At the transition-state theory on rev-vdW-DF2//r2SCAN+rVV10 level, the reaction CHO2* + H2O → HCOOH + OH* at a full inhibitor layer of HCOOH (bound by HCOOH + OH* → CHO2* + H2O; 4.1 per nm²) on amorphous SiO2 with 4.1 OH per nm² (1.45 nm² cell, gas at 10 Pa) (remark: r2SCAN+rVV10 missed its lab check on layers' densities and losses; one patch of a glass that a learned potential made; the reference surface relaxed to a lower form; the slab has a lower form) shows an Arrhenius activation energy referenced to the adsorbed state at 250 °C of 0.32 eV, a log10(k/s⁻¹) from the adsorbed state at 250 °C of 7.3, a log10 of the reverse rate constant in s⁻¹ at 250 °C of 5.9, an Arrhenius activation energy for product desorption into the gas phase at 250 °C of 0.33 eV, a lg(k_des/s⁻¹) for gaseous product desorption, T = 250 °C of 13.0 and a log10 γ (γ = reaction probability per collision) at 250 °C of -3.8.

According to transition-state theory on r2SCAN+rVV10, the reaction O-H* + Hf(NMe2)4 → O-Hf(NMe2)3* + HNMe2 (Hf(NMe2)4 = tetrakis(dimethylamido)hafnium) at a full inhibitor layer of methoxytrimethylsilane (bound by SiMe3(OMe) + H* → SiC3H9* + CH4O; 2.5 per nm²) on OH-terminated amorphous HfO2 (6.7 OH nm⁻²) (surface cell area 1.19 nm², p = 10 Pa) (remark: not checked against measurements; a surface atom is drawn up, over an unknown barrier; one patch of a glass that a learned potential made; the top may be a constrained point on the way into the layer; with estimated vibrations) has an Arrhenius activation energy referenced to the adsorbed state at 250 °C of 1.54 eV, a lg(A/s⁻¹) for the forward reaction of the adsorbed reactant, T = 250 °C of 9.8, a log10(k/s⁻¹) from the adsorbed state at 250 °C of -5.1, a log10 of the reverse rate constant in s⁻¹ at 250 °C of 5.4 and a log10 γ (γ = reaction probability per collision) at 250 °C of -16.7.

According to transition-state theory on r2SCAN+rVV10, the reaction N-H* + Ru(acac)3 → N-Ru(acac)2* + Hacac (Ru(acac)3 = tris(acetylacetonato)ruthenium) on non-crystalline Si3N4 with 4.3 surface NH2 and 4.3 surface NH per square nanometer (surface cell area 2.33 nm², p = 10 Pa) (remark: this method missed its lab check on sticking probabilities; its edge-sharing tetrahedra may be unusually reactive; one patch of a glass that a learned potential made; the slab has a lower form) has an Arrhenius activation energy referenced to the adsorbed state at 250 °C of 1.63 eV, a lg(A/s⁻¹) for the forward reaction of the adsorbed reactant, T = 250 °C of 12.7, a log10(k/s⁻¹) from the adsorbed state at 250 °C of -3.0, a log10 of the reverse rate constant in s⁻¹ at 250 °C of 7.9 and a log10 γ (γ = reaction probability per collision) at 250 °C of -13.0.

According to transition-state theory on r2SCAN+rVV10, the reaction Hf(NMe2)4 → C8H23HfN4* + H* (by C-H scission; Hf(NMe2)4 = tetrakis(dimethylamido)hafnium) at a full inhibitor layer of diethyl sulfide (bound by Et2S → C2H5S* + C2H5*; 2.5 per nm²), less one molecule per cell, on bare Ru(0001) slab (surface cell area 1.57 nm², p = 10 Pa) (remark: not checked against measurements; the inhibitors move aside, over an unknown barrier; with estimated vibrations) has an Arrhenius activation energy referenced to the adsorbed state at 250 °C of 0.56 eV, a lg(A/s⁻¹) for the forward reaction of the adsorbed reactant, T = 250 °C of 8.6, a log10(k/s⁻¹) from the adsorbed state at 250 °C of 3.2 and a log10 γ (γ = reaction probability per collision) at 250 °C of -4.8.